Crystal  Case  Functional  Remark  (+4/+3) charge transition level above the a-In$_2$O$_3$ VBM [eV]
S-decorated O vacancy near the interface of amorphous HfO$_2$ on amorphous In$_2$O$_3$  0.6 Å deep in a-In$_2$O$_3$, measured from interface 1  r²SCAN  one site in one model; one charge is only metastable; the glass itself may hold the carrier; the passivant doesn't stay bonded at the defect; includes a wider rearrangement of the stack; the same calculation in HSE06 missed its lab check  1.82